Simulation summary

MACE-MPA-0 (machine-learned potential) predicts that Cs2KNa3I6 (Cm) has a mean atomic volume of 44 A^3/atom. PET-MAD-S 1.6 (machine-learned potential) gives Ti3V (Cmcm) a mean atomic volume of 16 A^3/atom. r2SCAN gives Rb2NiH4 (I4/mmm) a mean atomic volume of 20 A^3/atom. r2SCAN gives Sc5Ag4Al (P4/mmm) a mean atomic volume of 20 A^3/atom. MACE-MPA-0 (machine-learned potential) gives AgCuAl (I4mm) a mean atomic volume of 15 A^3/atom. PET-OMat-S (machine-learned potential) predicts that Cr2In4SeS7 (Cm) has a mean atomic volume of 23 A^3/atom. r2SCAN gives Mg3Zn4Cd2Se9 (Cm) a mean atomic volume of 25 A^3/atom. PBEsol gives Cu5GaAl2 (I4/mmm) a mean atomic volume of 12 A^3/atom. BEEF-vdW predicts that Zr4Ta2C5 (C2/m) has a mean atomic volume of 13 A^3/atom. PET-OMat-S (machine-learned potential) gives CdHg2STe2 (Cmc2_1) a mean atomic volume of 33 A^3/atom. PBEsol gives Ti4SiBi2 (I4/mcm) a mean atomic volume of 19 A^3/atom. OFR2 gives Mn4Cr3Ru (Pmmm) (remark: doubtful) a mean atomic volume of 12 A^3/atom.